Computed values

DFT (PBEsol) gives Ni₂LaCaSi₄ (Amm2) (+2% (100) biaxial strain) a density of states within about 0.2 eV of the Fermi level of 0.430 states/eV per atom, an energy relative to the unstrained cell of 8.036 meV/atom and a mean in-plane stress, positive in tension of 3.701 GPa. PET-OMat-S (machine-learned potential) predicts that Ni₂Ir₃La (P6/mmm) has an elastic constant C44 of 82.55 GPa, a Poisson's ratio (Hill average) of 0.321, a longitudinal speed of sound in a polycrystal of 4.645 km/s, a transverse speed of sound in a polycrystal of 2.386 km/s and an elastic Debye temperature of 312.3 K. DFT (PBEsol) predicts that Ga₂S₂Te (I4₁md) has a shear modulus (Hill average) of 20.01 GPa, a Young's modulus (Hill average) of 48.42 GPa, an elastic constant C11 of 58.92 GPa, an elastic constant C12 of 13.16 GPa and an elastic constant C13 of 13.56 GPa. DFT (PBEsol) gives InCu₃ (I4/mmm) (remark: without LO-TO splitting) a highest zone-center phonon frequency of 215 cm-1. r2SCAN meta-GGA gives AlWTi₂ (P4/mmm) a volume of 16.1 Å³/atom. DFT-LDA predicts that AlInSe₃ (C2/m) has a calculated smallest direct gap of 0.798 eV. revTPSS gives Mg2Ni3Si (R-3m) (remark: doubtful: it includes the strain energy of another functional's geometry) a formation energy of -0.46 eV/atom. DFT (PBEsol) gives AlGa₅InP₇ (R3m) a bulk modulus of 82 GPa.